First-principles data

r2SCAN+rVV10 predicts that Cs2InGaF6 in Fm-3m has a hole self-trapping energy of 1.43 eV and a separation between the STH level and the top of the valence band of 2.99 eV.
HSE06 gives B<sub>2</sub>O<sub>2</sub>S in P6<sub>3</sub>/mcm a calculated lowest direct bandgap of 5.37 eV.
HSE06 predicts that CuZnAl<sub>2</sub>Si<sub>3</sub>BN<sub>8</sub> in P-4 has a formation energy per atom of -1.0 eV/atom.
r²SCAN gives Ir<sub>6</sub>O in P-3m1 an average volume per atom of 14 Å3/atom.
r²SCAN predicts that K3Hf4Ta2N9 in C2/m has a magnetic moment per atom of 0.0 μ_B/atom.
r2SCAN+rVV10 predicts that K2PbSnIBrCl4 in P-1 has a formation energy per atom of -1.5 eV/atom.
r²SCAN gives K<sub>2</sub>Li<sub>2</sub>TlHg<sub>2</sub>VS<sub>8</sub> in P222 an average volume per atom of 26 Å3/atom.
r2SCAN+rVV10 predicts that Na<sub>2</sub>CdTiSe<sub>4</sub> in Pc has a volumetric mass density of 3.74 g/cm³, a ΔE vs. competing phases of 82 meV/atom and a cohesive energy of 3.52 eV/atom.
r²SCAN gives Cu2InBSe4 in I-4 (temperature: 300) a phonon thermal conductivity κ<sub>ph</sub> in the direction where it is highest, from the Boltzmann equation with r2SCAN at 300 K of 3.40 W m⁻¹ K⁻¹, an average lattice thermal conductivity κ<sub>L</sub> at 300 K without isotope scattering (Boltzmann transport equation, r2SCAN) of 3.43 W m⁻¹ K⁻¹, a r2SCAN BTE 4ph share of heat-carrying phonon scattering at T = 300 K of 10.3 %, a mean free path above which phonons carry half of the heat at 300 K (Boltzmann transport, r²SCAN) of 72.4 nm, a BTE-calculated LTC along the a axis at 300 K using r2SCAN of 3.40 W m⁻¹ K⁻¹ and a component of the lattice thermal conductivity tensor along b at 300 K (DFT-r2SCAN, BTE) of 3.40 W m⁻¹ K⁻¹.
r²SCAN predicts that CuGeAsSe in R3m has a magnetic moment per atom of 0.0 μ_B/atom.
r²SCAN gives KNaO in P4/nmm a volumetric mass density of 2.67 g/cm³, a ΔE vs. competing phases of 2 meV/atom and a cohesive energy of 2.85 eV/atom.
r2SCAN+rVV10 predicts that K<sub>3</sub>HI<sub>2</sub> in Pnma has a calculated energy gap of 3.5 eV.